Calculated properties

We ran hybrid DFT (HSE06) on ordered Sn0.0625Ge0.75Si0.1875 (space group P3m1, #156) (under biaxial strain of -1.5% in the (0001) plane) and found that its calculated band gap Eg is 0.18 eV.
We ran DFT (PBEsol) on Ba4Ca3ScSb4 (space group I-42m, #121) and found that its average volume per atom is 34.5 Å³/atom.
We ran DFT (PBEsol) on CdMg2S2Se (space group Cmc21, #36) and found that its wavenumber of the lowest-lying optical phonon at the Brillouin zone centre (negative if imaginary) is 49.53 cm^-1, its average electronic part of the relative permittivity is 4.979, its lattice thermal conductivity (κxx + κyy + κzz)/3 at room temperature is 5.862 W/m·K, its mean phonon thermal conductivity κph at room temperature, excluding phonon-isotope scattering is 5.995 W/m·K and its zero-frequency electronic refractive index (directional average) is 2.231.
We ran hybrid DFT (HSE06) on Ta2W3Mn (space group R-3m, #166) (remark: doubtful) and found that its wavenumber of the lowest-lying optical phonon at the Brillouin zone centre (negative if imaginary) is 120.7 cm^-1.
We ran EV93 on Ba6SSe3Te2 (space group C2/m, #12) (remark: doubtful) and found that its average electron effective mass is 0.46 m_0.
We ran DFT (PBEsol) on kesterite-type MgCu2SnSe4 and found that its wavenumber of the lowest-lying optical phonon at the Brillouin zone centre (negative if imaginary) is 56.10 cm^-1.
When Ga3AlP3As (space group R3m, #160) is calculated with DFT (r2SCAN), the formation energy per atom is -0.55 eV per atom.
When HfMo2O8 (space group P-3m1) (-3.6% biaxial strain in the (0001) plane, other dimensions held) is calculated with r2SCAN+rVV10 (remark: doubtful: it relaxed to a cell whose proportions differ from the given one's by over 8%), the E(ε) − E(0) is 30.00 meV/atom and the ⟨σ∥⟩ (tension positive) is -9.100 GPa.
We ran hybrid DFT (HSE06) on LaAu2Zn2 (space group I4/mmm) and found that its calculated band gap Eg is 0.00 eV.
We ran r2SCAN+D3(BJ) on Bi3SbTe6 (space group Cm) and found that its highest phonon frequency at q = 0 for the cell used in the calculation is 158.3 cm^-1 and its mixing energy relative to Sb2Te3 and Bi2Te3 in the P-3m1 structure is 1.564 meV/atom.
When Sr2Ca2As2S (space group I4/mmm, #139) is calculated with PET-OMat-S (machine-learned potential) (remark: without LO-TO splitting), the highest-frequency Γ mode without LO–TO splitting is 432 cm^-1.
When Cd2OSe (space group Fdd2) is calculated with DFT (r2SCAN), the mass density is 6.158 g/cm3, the average nearest-neighbor distance is 2.320 Å, the a is 7.932 Å, the cell parameter along the b axis is 7.934 Å, the cell length c is 10.96 Å and the ⟨dNN⟩ (Cd site, 2-fold coordination) is 2.209 Å.
We ran DFT (PBEsol) on LaZrCo2 (space group P4/mmm, #123) (remark: without LO-TO splitting) and found that its highest-frequency Γ mode without LO–TO splitting is 199 cm^-1.
We ran hybrid DFT (HSE06) on W2GaP (space group P4mm, #99) and found that its average volume per atom is 14.6 Å³/atom.
We ran OFR2 on AuSn (space group P2/m, #10) and found that its density of states N(E) averaged over approximately EF ± 0.4 eV is 0.404 states/eV per atom.
When PdCl4 (palladium(IV) chloride) (space group I41md, #109) is calculated with PET-MAD-S 1.6 (machine-learned potential), the highest phonon frequency at q = 0 for the cell used in the calculation is 356.1 cm^-1.
When SnGe3Si6 (space group I-4m2) (-3% uniaxial strain along [110], other dimensions held) is calculated with GFN1-xTB (tight binding) (remark: without LO-TO splitting), the highest-frequency Γ mode without LO–TO splitting is 488 cm^-1.
When SrZnGeS4 (space group I-4) is calculated with hybrid DFT (HSE06), the average electron effective mass is 0.53 m_0.
We ran DFT (PBEsol) on Rb2CdZnP2 (space group P-6m2, #187) and found that its average volume per atom is 27.6 Å³/atom.
We ran PBEsol+U on KLaTi2O6 (space group Imm2) (remark: doubtful) and found that its directionally averaged hole effective mass (harmonic mean) is 1.909 m_0.
We ran TPSS on RuCu2Ag (space group F-43m, #216) and found that its net magnetic moment μ is 0.38 μB per atom.
When Rb2AcLaSe4 (space group P2/m, #10) (fixed K2AcLaSe4 cell) is calculated with DFT (PBEsol), the static relative permittivity is 11.5.
We ran DFT (r2SCAN) on NaHS (sodium sulfhydrate) (space group I4/m, #87) (under biaxial strain of +2.4% in the (001) plane) and found that its E(ε) − E(0) is 2.398 meV/atom and its ⟨σ∥⟩ (tension positive) is 0.838 GPa.
We ran PET-OMat-S (machine-learned potential) on Ca6CuAu2Bi3 (space group Immm, #71) and found that its formation energy per atom is -0.70 eV per atom.
When LiVOsSi (space group F-43m, #216) is calculated with DFT (PBEsol), the formation energy per atom is -0.49 eV per atom.
When SrSb2HfO6 (space group R3, #146) is calculated with MACE-MPA-0 (machine-learned potential), the average volume per atom is 17.8 Å³/atom.
When BaAl2SnO6 (space group R-3, #148) is calculated with MACE-MPA-0 (machine-learned potential), the average volume per atom is 14.8 Å³/atom.
We ran PET-MAD-S 1.6 (machine-learned potential) on GeSe2 (germanium(IV) selenide) (space group I-42d, #122) (under biaxial strain of -3% in the (110) plane) and found that its E(ε) − E(0) is 6.926 meV/atom and its ⟨σ∥⟩ (tension positive) is -1.321 GPa.
We ran HSEsol on Zr4B2SnGe (space group P-6m2, #187) and found that its average volume per atom is 18.0 Å³/atom.
We ran PBEsol+SOC on PrAuPb (space group P63mc, #186) and found that its density of states N(E) averaged over approximately EF ± 0.2 eV is 2.400 states/eV per atom, its highest spin moment of any atom is 1.974 μ_B and its highest atom-resolved orbital moment mL in absolute value is 1.856 μ_B.
We ran DFT (LDA) on LaZn (space group R-3m, #166) and found that its density of states N(E) averaged over approximately EF ± 0.4 eV is 0.985 states/eV per atom.
When B6Sb5P (space group P31m, #157) is calculated with PET-OMat-S+D3(BJ) (machine-learned potential), the bulk modulus K is 112 GPa.